Simulation summary

HSE06 run on LiNbO3-type LiTaO₃, Pd replacing Li finished: distance from the Pd atom to its nearest neighbour, O (charge +3) = 1.97 Å, displacement of the Pd atom from the lattice site (charge +3) = 0.31 Å, distance from the Pd atom to its nearest neighbour, O (charge +2) = 2.01 Å, displacement of the Pd atom from the lattice site (charge +2) = 0.25 Å, distance from the Pd atom to its nearest neighbour, O (charge +1) = 2.17 Å, displacement of the Pd atom from the lattice site (charge +1) = 0.14 Å
optB88-vdW//rev-vdW-DF2 run on the reaction Al(CH3)2Cl* → Al(CH3)Cl* + CH3* on Al-terminated Al3Ta(110) precovered with 7.2 Br per nm², 1.4 nm² cell (remark: the same calculation in rev-vdW-DF2 missed its lab check on clean surfaces' barriers; the barrier may be far too high, as the path may not begin at the reactant's lowest pose; the surface itself rearranges; counts from the reactant's rearranged layer; the top may be too high, as its layer is in a higher form than the reactant's; may include a further rebuilding of the surface) finished: energy of the transition state relative to the gas-phase reactant = 0.67 eV